With HSE06, we obtain for La2PbO [P4/nmm] a cell volume per atom of 27 A^3/atom.